First-principles data

[r2SCAN+D3(BJ)] BiSbSeTe₂, two-dimensional structure, -3% biaxial strain in its plane (remark: doubtful): ionization potential (IP) = 5.01 eV
[r²SCAN] Mo₂Te₃S, two-dimensional structure, +2.4% biaxial strain in its plane (remark: doubtful): ionization potential (IP) = 4.87 eV
[WC] Sb₂SeTe₂, two-dimensional structure, +2% biaxial strain in its plane (remark: doubtful): ionization potential (IP) = 5.00 eV
[PBE] ScBiSb2Te6, sheet (remark: doubtful): ionization potential (IP) = 4.79 eV